DFT results

Sc₄RhCo₂Hg [R-3m], +1.2% equibiaxial strain in (0001)
functional: PBEsol
length of lattice vector a: 4.586 Å
c: 22.19 Å
ρ_calc: 7.412 g/cm^3
mean nearest-neighbour distance: 2.660 Å
shortest center-to-vertex distance in the Hg coordination polyhedron: 2.852 Å
longest Hg bond length in the first coordination shell: 3.252 Å

Ru₂CuAl₆ [C2/m], -1.2% [100] uniaxial strain
functional: r2SCAN
electronic density of states near the Fermi level (within about 0.2 eV): 0.186 states/eV per atom
total energy per atom referenced to zero strain: 1.459 meV/atom
applied uniaxial stress (σ > 0 for tension): -2.747 GPa